Calculations on C on O's site in rutile SnO2 (P42/mnm) (charge +3, spin 1/2, about C1 symmetry, nucleus: Sn with 4 O at 1.96 to 2.12 Å and 1 C at 2.18 Å, 2.18 Å from the atom with the most spin) with DD-PBE0 on HSE06 geometries (remark: this charge is never the stable one; a lower, rearranged state exists; the isotropic part lacks core polarization) yield an a_iso(¹¹⁹Sn) of -2633 MHz and an axial component b of the tin-119 hyperfine tensor (A∥ = A_iso + 2b) of -82.5 MHz.